Q: What does r²SCANh+SOC give for ordered CsSn0.5Ge0.5FBr2 in Pm, monoclinic (remark: doubtful: the cell and its end members may not have kept one structure)?
A: The mixing energy relative to CsSnFBr2 and CsGeFBr2 in the P21/m structure is 1.583 meV atom⁻¹.